First-principles data

We ran TPSS on LaGaTe2 (Pmn21) and found that its lowest photon energy hν with α ≥ 10 μm⁻¹ is 1.651 eV, its reflectivity at 589 nm is 49.45 %, its Im(ñ) at 589 nm is 1.730, its optical constant n at 193 nm is 0.902 and its Im(ñ) at 193 nm is 2.181.
When InBiV2O8 (P2/c) (2 + 2 superlattice) is calculated with sX-LDA, the lowest photon energy hν with α ≥ 10 μm⁻¹ is 3.530 eV, the reflectivity at 589 nm is 18.29 %, the optical constant n at 589 nm is 2.494, the Im(ñ) at 589 nm is 0.000, the optical constant n at 193 nm is 2.575 and the Im(ñ) at 193 nm is 1.149.
We ran mBJ on Sr2MgZnP2F2 (P-4m2) (1 + 1 superlattice) and found that its lowest photon energy hν with α ≥ 10 μm⁻¹ is 3.713 eV, its reflectivity at 589 nm is 18.50 %, its optical constant n at 589 nm is 2.510, its Im(ñ) at 589 nm is 0.000, its optical constant n at 193 nm is 1.265 and its Im(ñ) at 193 nm is 2.276.
When CuHg2BSe2S2 (P-4) (2 + 2 superlattice) is calculated with PBEsol, the lowest photon energy hν with α ≥ 10 μm⁻¹ is 1.358 eV, the reflectivity at 589 nm is 39.02 %, the optical constant n at 589 nm is 3.600, the Im(ñ) at 589 nm is 1.566, the optical constant n at 193 nm is 1.840 and the Im(ñ) at 193 nm is 1.835.
When TlAgSe (P4/nmm) is calculated with WC, the lowest photon energy hν with α ≥ 10 μm⁻¹ is 0.903 eV, the reflectivity at 589 nm is 42.20 %, the optical constant n at 589 nm is 3.922, the Im(ñ) at 589 nm is 1.708, the optical constant n at 193 nm is 1.181 and the Im(ñ) at 193 nm is 2.021.
When Ca2PN3 (Cmc21) is calculated with RS-DDH, the lowest photon energy hν with α ≥ 10 μm⁻¹ is 5.039 eV, the reflectivity at 589 nm is 11.60 %, the optical constant n at 589 nm is 2.033, the Im(ñ) at 589 nm is 0.000, the optical constant n at 193 nm is 2.396 and the Im(ñ) at 193 nm is 0.589.
We ran QSGW on La4Se3S3 (Pm) (1 + 1 superlattice) and found that its lowest photon energy hν with α ≥ 10 μm⁻¹ is 3.415 eV, its reflectivity at 589 nm is 22.95 %, its optical constant n at 589 nm is 2.839, its Im(ñ) at 589 nm is 0.013, its optical constant n at 193 nm is 2.689 and its Im(ñ) at 193 nm is 1.969.
When Cd3Hg3S4Se2 (P1) (1 + 1 superlattice) is calculated with TASK, the lowest photon energy hν with α ≥ 10 μm⁻¹ is 2.395 eV, the reflectivity at 589 nm is 20.22 %, the optical constant n at 589 nm is 2.584, the Im(ñ) at 589 nm is 0.333, the optical constant n at 193 nm is 2.384 and the Im(ñ) at 193 nm is 0.714.
When CdCN2 (R-3m) is calculated with BEEF-vdW, the lowest photon energy hν with α ≥ 10 μm⁻¹ is 3.674 eV, the reflectivity at 589 nm is 15.07 %, the optical constant n at 589 nm is 2.269, the Im(ñ) at 589 nm is 0.000, the optical constant n at 193 nm is 2.170 and the Im(ñ) at 193 nm is 1.046.
We ran DD-RSH-CAM on SnSiO4 (Cmmm) and found that its lowest photon energy hν with α ≥ 10 μm⁻¹ is 7.425 eV, its reflectivity at 589 nm is 7.577 %, its optical constant n at 589 nm is 1.760, its Im(ñ) at 589 nm is 0.000, its optical constant n at 193 nm is 1.978 and its Im(ñ) at 193 nm is 0.004.
We ran LAK on LiNbO3-type ZnGeO3 and found that its lowest photon energy hν with α ≥ 10 μm⁻¹ is 4.410 eV, its reflectivity at 589 nm is 11.60 %, its optical constant n at 589 nm is 2.033, its Im(ñ) at 589 nm is 0.000, its optical constant n at 193 nm is 2.252 and its Im(ñ) at 193 nm is 0.452.
We ran SCAN+rVV10 on TiO2-II (Pbcn) and found that its lowest photon energy hν with α ≥ 10 μm⁻¹ is 3.309 eV, its reflectivity at 589 nm is 22.37 %, its optical constant n at 589 nm is 2.795, its Im(ñ) at 589 nm is 0.000, its optical constant n at 193 nm is 1.911 and its Im(ñ) at 193 nm is 1.178. In experiments on TiO2 (anatase, I41/amd), the refractive index is 2.54 (at 550 nm).